Calculated properties

Q: What does DFT-r2SCAN give for CoRh3Sb4 (Pm, monoclinic)?
A: The Co 3d orbital occupancy per atom is 8.0, the normalized first moment of the occupied Co 3d projected density of states about EF is -1.79 eV, the Rh 4d orbital occupancy per atom is 8.5, the normalized first moment of the occupied Rh 4d projected density of states about EF is -2.86 eV, the Sb 5s orbital occupancy per atom is 1.6 and the normalized first moment of the occupied Sb 5s projected density of states about EF is -10.09 eV.

Task: estimate the r2SCAN+U result for Cu3B6O12·H2O (Fdd2, orthorhombic).
Answer: Cu 3d orbital occupancy per atom 9.2, centroid of the occupied Cu 3d PDOS (E_VBM = 0) -3.33 eV, H 1s orbital occupancy per atom 0.4, centroid of the occupied H 1s PDOS (E_VBM = 0) -7.77 eV, B 2p orbital occupancy per atom 1.1 and centroid of the occupied B 2p PDOS (E_VBM = 0) -5.85 eV

Task: estimate the DFT-r2SCAN result for CuGe2As3 (Cc, monoclinic).
Answer: Cu 3d orbital occupancy per atom 9.7, normalized first moment of the occupied Cu 3d projected density of states about EF -3.10 eV, Ge 4s orbital occupancy per atom 1.4, normalized first moment of the occupied Ge 4s projected density of states about EF -9.87 eV, Ge 4p orbital occupancy per atom 2.4 and As 4s orbital occupancy per atom 1.6

Task: estimate the DFT-r2SCAN result for Tl2GeF7 (P1, triclinic).
Answer: Tl 6s orbital occupancy per atom 1.6, centroid of the occupied Tl 6s PDOS (E_VBM = 0) -1.71 eV, Tl 6p orbital occupancy per atom 0.4, centroid of the occupied Tl 6p PDOS (E_VBM = 0) -2.99 eV, Ge 4s orbital occupancy per atom 0.5 and centroid of the occupied Ge 4s PDOS (E_VBM = 0) -7.64 eV

Q: What does DFT-r2SCAN give for V2Ni3Rh3 (Pmmm, orthorhombic)?
A: The V 3d orbital occupancy per atom is 3.8, the normalized first moment of the occupied V 3d projected density of states about EF is -2.75 eV, the Ni 3d orbital occupancy per atom is 8.8, the normalized first moment of the occupied Ni 3d projected density of states about EF is -2.25 eV, the Rh 4d orbital occupancy per atom is 8.3 and the normalized first moment of the occupied Rh 4d projected density of states about EF is -3.47 eV.

Task: estimate the DFT-r2SCAN result for BaAu4Si (Cmcm, orthorhombic).
Answer: Ba 5p orbital occupancy per atom 6.0, normalized first moment of the occupied Ba 5p projected density of states about EF -13.57 eV, Au 5d orbital occupancy per atom 9.7, normalized first moment of the occupied Au 5d projected density of states about EF -4.67 eV, Si 3p orbital occupancy per atom 3.2 and normalized first moment of the occupied Si 3p projected density of states about EF -3.82 eV

Q: What does DFT-r2SCAN give for Mg12IrIn6 (R-3, rhombohedral)?
A: The Ir 5d orbital occupancy per atom is 8.5, the normalized first moment of the occupied Ir 5d projected density of states about EF is -2.69 eV, the In 5s orbital occupancy per atom is 1.5, the normalized first moment of the occupied In 5s projected density of states about EF is -5.85 eV, the In 5p orbital occupancy per atom is 3.2 and the normalized first moment of the occupied In 5p projected density of states about EF is -3.08 eV.

Q: What does r2SCAN+rVV10 give for NpI2Cl5 (P-1, triclinic)?
A: The Np 6d orbital occupancy per atom is 2.1, the Np 5f orbital occupancy per atom is 3.8, the centroid of the occupied Np 5f PDOS (E_VBM = 0) is -0.82 eV, the I 5p orbital occupancy per atom is 4.7, the centroid of the occupied I 5p PDOS (E_VBM = 0) is -2.40 eV and the Cl 3p orbital occupancy per atom is 5.3.

Task: estimate the DFT-r2SCAN result for SnV4Se8 (F-43m, cubic).
Answer: Sn 5s orbital occupancy per atom 1.4, normalized first moment of the occupied Sn 5s projected density of states about EF -8.48 eV, Sn 5p orbital occupancy per atom 2.0, V 3d orbital occupancy per atom 3.7, normalized first moment of the occupied V 3d projected density of states about EF -2.00 eV and Se 4p orbital occupancy per atom 4.5

Task: estimate the DFT-r2SCAN result for MgTaNi4 (F-43m, cubic).
Answer: Ta 5d orbital occupancy per atom 4.2, normalized first moment of the occupied Ta 5d projected density of states about EF -3.03 eV, Ni 3d orbital occupancy per atom 8.9 and normalized first moment of the occupied Ni 3d projected density of states about EF -2.37 eV

Task: estimate the r2SCAN+rVV10 result for SrSb3Se6 (P21/m, monoclinic).
Answer: Sb 5s orbital occupancy per atom 1.9, normalized first moment of the occupied Sb 5s projected density of states about EF -8.59 eV, Sb 5p orbital occupancy per atom 2.5, Se 4p orbital occupancy per atom 4.6 and normalized first moment of the occupied Se 4p projected density of states about EF -2.48 eV

Q: What does DFT-r2SCAN give for KBiCd2F8 (Pmmm, orthorhombic)?
A: The K 3p orbital occupancy per atom is 6.0, the centroid of the occupied K 3p PDOS (E_VBM = 0) is -9.20 eV, the Bi 6s orbital occupancy per atom is 1.9, the centroid of the occupied Bi 6s PDOS (E_VBM = 0) is -7.14 eV, the Bi 6p orbital occupancy per atom is 0.9 and the centroid of the occupied Bi 6p PDOS (E_VBM = 0) is -3.84 eV.

Task: estimate the DFT-r2SCAN result for SrRhCu2 (R-3m, rhombohedral).
Answer: Rh 4d orbital occupancy per atom 8.8, normalized first moment of the occupied Rh 4d projected density of states about EF -2.02 eV, Cu 3d orbital occupancy per atom 9.8 and normalized first moment of the occupied Cu 3d projected density of states about EF -2.99 eV

Q: What does DFT-r2SCAN give for BaCuGe (P213, cubic)?
A: The Ba 5p orbital occupancy per atom is 6.0, the normalized first moment of the occupied Ba 5p projected density of states about EF is -13.85 eV, the Cu 3d orbital occupancy per atom is 9.7, the normalized first moment of the occupied Cu 3d projected density of states about EF is -3.26 eV, the Ge 4s orbital occupancy per atom is 1.7 and the normalized first moment of the occupied Ge 4s projected density of states about EF is -8.38 eV.

Q: What does DFT-r2SCAN give for Lu5Ge3O (P63/mcm, hexagonal)?
A: The Lu 5d orbital occupancy per atom is 2.0, the normalized first moment of the occupied Lu 5d projected density of states about EF is -3.10 eV, the Lu 4f orbital occupancy per atom is 14, the normalized first moment of the occupied Lu 4f projected density of states about EF is -5.21 eV, the Ge 4s orbital occupancy per atom is 1.3 and the normalized first moment of the occupied Ge 4s projected density of states about EF is -8.89 eV.

Q: What does DFT-r2SCAN give for TiNb3Ir4 (P4/mmm, tetragonal)?
A: The Ti 3d orbital occupancy per atom is 2.8, the normalized first moment of the occupied Ti 3d projected density of states about EF is -3.26 eV, the Nb 4d orbital occupancy per atom is 4.2, the normalized first moment of the occupied Nb 4d projected density of states about EF is -2.71 eV, the Ir 5d orbital occupancy per atom is 7.9 and the normalized first moment of the occupied Ir 5d projected density of states about EF is -3.41 eV.

Task: estimate the DFT-r2SCAN result for Sc2ZrFe4Ge4 (Immm, orthorhombic).
Answer: Sc 3d orbital occupancy per atom 2.0, normalized first moment of the occupied Sc 3d projected density of states about EF -2.10 eV, Zr 4d orbital occupancy per atom 3.1, normalized first moment of the occupied Zr 4d projected density of states about EF -2.36 eV, Fe 3d orbital occupancy per atom 6.8 and normalized first moment of the occupied Fe 3d projected density of states about EF -2.64 eV

Task: estimate the DFT-r2SCAN result for Ti3Co2Au (P4/mmm, tetragonal).
Answer: Ti 3d orbital occupancy per atom 2.9, normalized first moment of the occupied Ti 3d projected density of states about EF -1.99 eV, Co 3d orbital occupancy per atom 7.8, normalized first moment of the occupied Co 3d projected density of states about EF -2.52 eV, Au 5d orbital occupancy per atom 9.6 and normalized first moment of the occupied Au 5d projected density of states about EF -5.31 eV

Q: What does r2SCAN+U+rVV10 give for NaAgMoBr6 (P-31c, trigonal)?
A: The Ag 4d orbital occupancy per atom is 9.9, the centroid of the occupied Ag 4d PDOS (E_VBM = 0) is -2.14 eV, the Mo 4d orbital occupancy per atom is 4.5, the centroid of the occupied Mo 4d PDOS (E_VBM = 0) is -3.34 eV, the Br 4p orbital occupancy per atom is 5.4 and the centroid of the occupied Br 4p PDOS (E_VBM = 0) is -2.19 eV.

Q: What does r2SCAN+rVV10 give for Ag2ZnBr2Cl2 (Pmn21)?
A: The Cl 3p orbital occupancy per atom is 5.6 and the centroid of the occupied Cl 3p PDOS (E_VBM = 0) is -2.67 eV.

Q: What does DFT-r2SCAN give for SrAgPoF (P4/nmm, tetragonal)?
A: The Ag 4d orbital occupancy per atom is 9.9, the centroid of the occupied Ag 4d PDOS (E_VBM = 0) is -4.11 eV, the Po 6p orbital occupancy per atom is 5.1, the centroid of the occupied Po 6p PDOS (E_VBM = 0) is -2.22 eV, the F 2p orbital occupancy per atom is 5.8 and the centroid of the occupied F 2p PDOS (E_VBM = 0) is -6.21 eV.

Q: What does DFT-r2SCAN give for SrCuIn4 (Cmcm)?
A: The Cu 3d orbital occupancy per atom is 9.7, the normalized first moment of the occupied Cu 3d projected density of states about EF is -3.46 eV, the In 5s orbital occupancy per atom is 1.3, the normalized first moment of the occupied In 5s projected density of states about EF is -5.37 eV, the In 5p orbital occupancy per atom is 2.2 and the normalized first moment of the occupied In 5p projected density of states about EF is -2.98 eV.

Q: What does DFT-r2SCAN give for Ba2Pd6PtSi (C2/m, monoclinic)?
A: The Ba 5p orbital occupancy per atom is 6.0, the normalized first moment of the occupied Ba 5p projected density of states about EF is -13.10 eV, the Pd 4d orbital occupancy per atom is 9.4, the normalized first moment of the occupied Pd 4d projected density of states about EF is -2.57 eV, the Pt 5d orbital occupancy per atom is 9.2 and the normalized first moment of the occupied Pt 5d projected density of states about EF is -2.27 eV.

Q: What does DFT-r2SCAN give for Sc2ZrO (Cmmm)?
A: The Sc 3d orbital occupancy per atom is 1.7, the normalized first moment of the occupied Sc 3d projected density of states about EF is -1.60 eV, the Zr 4d orbital occupancy per atom is 3.0, the normalized first moment of the occupied Zr 4d projected density of states about EF is -1.12 eV, the O 2p orbital occupancy per atom is 4.9 and the normalized first moment of the occupied O 2p projected density of states about EF is -6.12 eV.